DFT results

Within LAK ΔSCF on r2SCAN geometries, a Zn atom (with a share of the trapped electrons; neighbours O at 1.93, 2.02 and 2.12 Å; nearest metal Zn at 2.51 Å; 2.54 Å from the defect) at interstitial H (charge -1; as a hydroxyl; nearest metals Zn at 2.5 Å, Ga at 2.5 Å, Zn at 2.5 Å, Ga at 2.7 Å and Zn at 3.0 Å) in amorphous In-Ga-Zn oxide (In:Ga:Zn = 1:3:6) (remark: not checked against measurements; a learned potential made the glass; metals trap two of the electrons, and in HSE06 such forms are almost never as stable as charge +1; includes a lasting rearrangement of the glass; without the cell's charged background, about 0.2 eV higher per unit of positive charge) is found to have a Zn 2p XPS binding energy shift vs. the mean over Zn atoms in the defect-free film of -0.04 eV.
A Zn atom (with a share of the trapped electrons; neighbours O at 1.99, 2.05 and 2.17 Å; nearest metal Zn at 2.42 Å; 4.03 Å from the defect) at interstitial H (charge -1; as a hydroxyl; nearest metals Zn at 2.5 Å, Zn at 2.5 Å, Zn at 3.3 Å, Zn at 3.4 Å and Zn at 3.6 Å) in amorphous GaZnO_x (Ga/Zn = 1/5) was studied in LAK ΔSCF on r2SCAN geometries (remark: not checked against measurements; a learned potential made the glass; it may ionize in a larger cell; metals trap two of the electrons, and in HSE06 such forms are almost never as stable as charge +1; without the cell's charged background, about 0.2 eV higher per unit of positive charge), where its Zn 2p XPS binding energy shift vs. the mean over Zn atoms in the defect-free film equals -0.35 eV.
A Zn atom (neighbours O at 1.94, 1.99 and 2.01 Å; H at 1.68 Å; nearest metal Zn at 2.94 Å; 1.68 Å from the defect) at an O vacancy holding two H (charge +2; as one H on metal and a hydroxyl; the missing O was bonded to 2 In and 2 Zn; nearest metals Zn at 1.9 Å, In at 2.4 Å, Zn at 2.7 Å, In at 2.7 Å and Zn at 3.1 Å) in amorphous In-Zn oxide (In:Zn = 1:2) was studied in HSE06 ΔSCF on r2SCAN geometries (remark: not checked against measurements; a learned potential made the glass; without the cell's charged background, about 0.2 eV higher per unit of positive charge), where its Zn 2p XPS binding energy shift vs. the mean over Zn atoms in the defect-free film equals 0.44 eV.
A metal with a share of the trapped electrons at interstitial H (charge -1; with two electrons trapped on metals) in amorphous InGaZnO4 was studied in r2SCAN ΔSCF (remark: not checked against measurements; a learned potential made the glass; without the cell's charged background, about 0.2 eV higher per unit of positive charge; some sites may ionize in a larger cell; some sites aren't minima in HSE06; most sites include a lasting rearrangement of the glass; most sites are probably less stable than at charge +1), where its site-averaged Zn 2p CLS (24 Zn sites, site BE minus mean Zn BE in the defect-free film) equals -0.10 eV, its min. ΔBE(Zn 2p) (24 Zn sites, vs. mean Zn BE of the defect-free film) equals -0.87 eV, its Zn 2p chemical shift with respect to the average Zn 2p binding energy in the defect-free film, highest of 24 sites where that atom is zinc equals 0.35 eV and its ΔEB(Zn 2p) relative to the Zn average in the defect-free film (mean of the 20 sites coordinated to 3 O) equals -0.14 eV.
A Zn atom (with a share of the trapped electrons; neighbours O at 2.02, 2.02 and 2.04 Å; nearest metal In at 2.75 Å; 1.69 Å from the defect) at an O vacancy (charge 0; the missing O was bonded to 3 In and 1 Zn; nearest metals Zn at 1.7 Å, In at 2.0 Å, In at 2.2 Å, In at 2.8 Å and Zn at 3.0 Å) in amorphous In-Ga-Zn oxide (In:Ga:Zn = 5:1:3) was studied in r2SCAN ΔSCF (remark: not checked against measurements; a learned potential made the glass; it may ionize in a larger cell), where its Zn 2p XPS binding energy shift vs. the mean over Zn atoms in the defect-free film equals -0.15 eV.
Within LAK ΔSCF on r2SCAN geometries, a Zn atom (neighbours O at 1.97, 2.00 and 2.06 Å; H at 1.58 Å; nearest metal Zn at 2.78 Å; 1.58 Å from the defect) at an O vacancy holding one H (charge +1; as H on metal; the missing O was bonded to 1 Ga and 2 Zn; nearest metals Zn at 1.6 Å, Zn at 1.9 Å, Ga at 2.8 Å, Ga at 3.2 Å and Ga at 3.4 Å) in amorphous Ga-Zn oxide (Ga:Zn = 1:1) (remark: not checked against measurements; a learned potential made the glass; includes a lasting rearrangement of the glass; without the cell's charged background, about 0.2 eV higher per unit of positive charge) is found to have a Zn 2p XPS binding energy shift vs. the mean over Zn atoms in the defect-free film of 0.35 eV.
Within HSE06 ΔSCF, a Zn atom (bonded to 3 O at 1.97 to 2.16 Å and 1 Zn at 2.81 Å; 1.8 Å from the defect's centre; 2.9 Å into the amorphous InGaZn4O7 from the interface) at an O vacancy (charge 0; 2.2 Å into the amorphous InGaZn4O7 from the interface) in a stack of a-Al2O3-coated a-InGaZn4O7 (remark: atoms' shifts narrowly missed their lab check; one small model of the interface) is found to have a defect-induced shift in the Zn 2p binding energy of the same atom of 0.14 eV.
A Zn atom (neighbours O at 1.93, 1.97, 2.03 and 2.05 Å; nearest metal Ga at 3.04 Å) in amorphous GaZnO_x (Ga/Zn = 5/1) (quenched sample no. 4, free of defects) was studied in r2SCAN ΔSCF (remark: not checked against measurements; a learned potential made the glass), where its Zn 2p XPS binding energy shift vs. the mean over Zn atoms in the defect-free film equals -0.36 eV.
Within r2SCAN ΔSCF, a Zn atom (with a share of the trapped electrons; neighbours O at 1.93, 2.00 and 2.20 Å; nearest metal In at 2.53 Å; 2.84 Å from the defect) at an O vacancy holding one H (charge -1; as H on metal; the missing O was bonded to 2 In and 2 Zn; nearest metals Zn at 2.1 Å, In at 2.2 Å, In at 2.3 Å, Zn at 2.8 Å and Zn at 3.0 Å) in amorphous InZnO_x (In/Zn = 1/3) (remark: not checked against measurements; a learned potential made the glass; it may ionize in a larger cell; metals trap two of the electrons, and in HSE06 such forms are almost never as stable as charge +1; without the cell's charged background, about 0.2 eV higher per unit of positive charge) is found to have a Zn 2p XPS binding energy shift vs. the mean over Zn atoms in the defect-free film of 0.21 eV.
A Zn atom (neighbours O at 1.90, 1.92 and 2.12 Å; H at 1.73 Å; nearest metal In at 2.77 Å; 1.73 Å from the defect) at an O vacancy holding one H (charge -1; as H on metal; the missing O was bonded to 1 In and 3 Zn; nearest metals Zn at 1.7 Å, Zn at 1.9 Å, In at 2.1 Å, Zn at 2.6 Å and Zn at 2.9 Å) in amorphous InZnO_x (In/Zn = 1/5) was studied in r2SCAN ΔSCF (remark: not checked against measurements; a learned potential made the glass; it may ionize in a larger cell; metals trap two of the electrons, and in HSE06 such forms are almost never as stable as charge +1; without the cell's charged background, about 0.2 eV higher per unit of positive charge), where its Zn 2p XPS binding energy shift vs. the mean over Zn atoms in the defect-free film equals 0.06 eV.
Within HSE06 ΔSCF on r2SCAN geometries, a Zn atom (neighbours O at 1.91, 1.93 and 2.05 Å; H at 1.70 Å; nearest metal Zn at 2.52 Å; 1.7 Å from the defect) at an O vacancy holding one H (charge +1; as H on metal; the missing O was bonded to 1 In and 3 Zn; nearest metals Zn at 1.9 Å, Zn at 2.3 Å, Zn at 2.5 Å, In at 2.8 Å and Zn at 3.8 Å) in amorphous indium gallium zinc oxide with an atomic ratio of In:Ga:Zn = 2:1:2 (remark: not checked against measurements; a learned potential made the glass; without the cell's charged background, about 0.2 eV higher per unit of positive charge) is found to have a Zn 2p XPS binding energy shift vs. the mean over Zn atoms in the defect-free film of 0.34 eV.
In on Ga's site next to Zn on Ga's site in wurtzite GaN [P63mc] (charge -1, atom: Zn with 4 N at 2.00 to 2.02 Å, part of the defect) was studied in HSE06 ΔSCF on r2SCAN geometries (remark: such values missed their lab check, which had only other elements), where its Zn 2p core-level shift with respect to Zn_Ga in the -1 charge state equals -0.01 eV.
Within HSE06 ΔSCF on r2SCAN geometries, a nearest-neighbor Te_As–Zn_Ga pair in zincblende gallium(III) arsenide (charge 0, atom: Zn with 3 As at 2.41 Å and 1 Te at 2.68 Å, part of the defect) (remark: such values missed their lab check, which had only other elements; one k-point can split like atoms by about 0.3 eV) is found to have a Zn 2p core-level shift with respect to Zn_Ga in the -1 charge state of 0.48 eV.
Within HSE06 ΔSCF on r2SCAN geometries, a Zn atom (neighbours O at 1.93, 1.96 and 2.03 Å; H at 1.60 Å; nearest metal Zn at 2.91 Å; 1.6 Å from the defect) at an O vacancy holding two H (charge 0; as two H on metals; the missing O was bonded to 4 Zn; nearest metals Zn at 1.6 Å, Zn at 1.8 Å, Zn at 2.3 Å, Zn at 2.6 Å and Zn at 3.4 Å) in amorphous GaZnO_x (Ga/Zn = 1/2) (remark: not checked against measurements; a learned potential made the glass) is found to have a Zn 2p XPS binding energy shift vs. the mean over Zn atoms in the defect-free film of 0.15 eV.
A nearest-neighbor Na_Zn–Vac_Zn pair in zincblende zinc sulphide (charge -1, atom: Zn with 4 S at 2.30 to 2.41 Å and 1 Na at 2.97 Å, 3.0 Å from the defect) was studied in r2SCAN ΔSCF (remark: such values missed their lab check, which had only other elements), where its Zn 2p core-level shift relative to the perfect crystal equals -0.69 eV, its initial-state Zn 2p binding-energy shift with respect to the pristine crystal equals -0.65 eV and its screening contribution to the Zn 2p binding-energy shift with respect to the pristine crystal equals -0.04 eV.
Within HSE06 ΔSCF on r2SCAN geometries, a Zn atom (with a share of the trapped electrons; neighbours O at 1.94, 1.95 and 2.03 Å; nearest metal In at 2.50 Å; 3.86 Å from the defect) at an O vacancy holding one H (charge -1; as H on metal; the missing O was bonded to 3 In and 1 Zn; nearest metals Zn at 1.7 Å, In at 1.9 Å, In at 2.7 Å, Zn at 3.1 Å and In at 3.2 Å) in amorphous In-Ga-Zn oxide (In:Ga:Zn = 5:1:6) (remark: not checked against measurements; a learned potential made the glass; metals trap two of the electrons, and in HSE06 such forms are almost never as stable as charge +1; without the cell's charged background, about 0.2 eV higher per unit of positive charge) is found to have a Zn 2p XPS binding energy shift vs. the mean over Zn atoms in the defect-free film of 0.08 eV.